First-principles data

2-atom Co cluster on the bare, p(2×2)-reconstructed Si(100) surface with buckled dimers, most stable structure located, not reacted with the substrate | rev-vdW-DF2 (remark: the same calculation in r2SCAN+rVV10 missed its lab check; an atom lies within the surface; the lowest form lies wholly beneath the top layer; the intact adatom is only metastable; rests on an intact structure that is metastable against reacting with the surface; the flat form isn't level) | −E<sub>form</sub> per atom of the adsorbed cluster, relative to isolated adatoms (positive = stable) -0.08 eV | E_(N−1) + E<sub>1</sub> − E<sub>N</sub> (adsorbed clusters and isolated adatom) -0.15 eV